r2SCAN+rVV10 run on K2AuAsS4 (P2_1/m) finished: density = 3.79 g/cm³, ΔE vs. competing phases = -8 meV atom⁻¹, cohesive energy E_c = 3.38 eV per atom
DFT (r2SCAN) run on TlBa2O3Br (P-6m2) finished: net spin moment = 0.00 μB per atom